DFT results

With DFT (r2SCAN), we obtain for a neutral Hf monovacancy in HfNbCSn (No. 164) (32-atom cell) a density of states within about 0.4 eV of the Fermi level of 0.367 states/eV per atom.

Calculations on the (110) surface plane of double perovskite Ba2CaTeO6 (11.8 Å film) with HISS+SOC yield an electron affinity of 2.43 eV.

Calculations on Sn incorporated on the Ni sublattice in Ba3NiO4 (No. 167) (1 in 4) with DFT (r2SCAN) yield a substitution energy of -0.56 eV.

Calculations on the (100) surface plane of BaAu2P4 (No. 70) (6.5 Å film) with PET-OMAD-S (machine-learned potential) yield a surface energy of 0.92 J/m².

With HSE06+D3(BJ), we obtain for a neutral Se antisite on the Sb site (site 1 of 2) in Sb2SnSe5 (No. 1) (32-atom cell) a theoretical widest gap near the Fermi level of 1.415 eV and a theoretical gap between filled and empty levels of 0.000 eV.

With hybrid DFT (HSE06), we obtain for a neutral Sn-on-S antisite (next to 1 Cu, 1 In and 2 Sn) in AgCuIn2Sn2S8 (Imm2) (28-atom cell, from the pure elements) (remark: doubtful: it includes the strain energy of another functional's geometry) a formation energy of 3.05 eV.

Calculations on a neutral vanadium antisite on the Cr site (next to 8 Cr) in V3Cr5 (No. 229) (32-atom cell) with DFT (r2SCAN) yield a mean outward shift of the defect site's first shell of neighbours of 0.024 Å and a largest shift of a host atom of 0.024 Å.

With hybrid DFT (HSE06), we obtain for YRhGe (No. 62) a density of states within about 0.4 eV of the Fermi level of 0.356 states/eV per atom.

Calculations on Pd substituting for Cu in SrCuGe (P213) (1 in 8) with DFT (r2SCAN) yield a substitution energy of -1.00 eV.

With TM, we obtain for Pt incorporated on the Ni sublattice in kullerudite (NiSe2) (1 in 8) (remark: doubtful: it includes the strain energy of another functional's geometry) a substitution energy of 0.35 eV.

With PBEsol+D3, we obtain for ordered In0.5Ga0.5S (No. 12) a hole mass (harmonic mean over directions) of 0.325 m_e.

With DFT (PBEsol), we obtain for the (100) surface plane of ordered PbSe0.5Te0.5 (No. 59) (4.4 Å film) a surface energy of 0.25 J/m².

Calculations on TiNi7 (P-6m2) with hybrid DFT (HSE06) yield a density of states within about 0.4 eV of the Fermi level of 0.363 states/eV per atom, a spin polarisation near the Fermi level of -30.79 % and a largest spin moment on one atom of 0.987 μB.

With rev-vdW-DF2, we obtain for Ti2GaN (No. 194) a density of states within about 0.4 eV of the Fermi level of 0.443 states/eV per atom.

With DFT-LDA, we obtain for an isolated sheet of AlPSe3 (No. 146) (1 layer) an electron effective mass of 0.20 electron masses.

With DFT (r2SCAN), we obtain for TiTa2Ge6 (C222) a density of states within about 0.4 eV of the Fermi level of 0.289 states/eV per atom.